diamond cubic Si, Zn_Si–Cu_i complex, in its lowest form at each charge
functional: DFT-HSE06
remark: the spin is unsure
transition level above the valence band top at a hydrostatic volume change of -1.5% (+1/0): 0.060 eV
transition level above the valence band top at a hydrostatic volume change of +1.5% (+1/0): 0.074 eV
transition level above the valence band top at +1% strain under uniaxial stress along [110] in the most favourable orientation (+1/0): 0.039 eV

zinc-blende SiGe, P_Ge–V_Si complex, an ordered alloy, in its lowest form at each charge
functional: DFT-HSE06
remark: the spin is unsure; not checked against measurements
transition level above the valence band top at a hydrostatic volume change of -1.5% (0/-1): 0.480 eV
transition level above the valence band top at a hydrostatic volume change of +1.5% (0/-1): 0.478 eV
transition level above the valence band top at -2% biaxial strain in the (001) plane in the most favourable orientation (0/-1): 0.558 eV
transition level above the valence band top at +2% biaxial strain in the (001) plane in the most favourable orientation (0/-1): 0.375 eV
transition level above the valence band top at -1% strain under uniaxial stress along [110] in the most favourable orientation (0/-1): 0.512 eV
transition level above the valence band top at +1% strain under uniaxial stress along [110] in the most favourable orientation (0/-1): 0.457 eV